With r2SCAN, we obtain for Sc2Ni2Ge in C2/c, No. 15 a ρλ along the worst axis of 26.5 ×10⁻¹⁶ Ω m². With r2SCAN+rVV10, we obtain for Cu2NiGeTe4 in I-42m, No. 121 a ρλ along the worst axis of 31.7 ×10⁻¹⁶ Ω m².